First-principles data

a-InGaZnO4 at a low density of 4.75 g/cm³, Zn atom (bonded to 4 O; 3.27 Å from the defect) at interstitial H (charge +1; as a hydroxyl; nearest metals Zn at 2.4 Å, Ga at 2.5 Å, Zn at 2.7 Å, Zn at 3.3 Å and Zn at 3.3 Å) by r2SCAN (remark: not checked against measurements; a learned potential made the glass; includes a lasting rearrangement of the glass; without the cell's charged background, about 0.2 eV higher per unit of positive charge; with the core hole its sign may differ) => initial-state Zn 1s binding-energy shift (relative to its element's mean in the defect-free film) -0.66 eV, initial-state Zn 1s binding-energy shift (relative to the same atom without the defect) 0.22 eV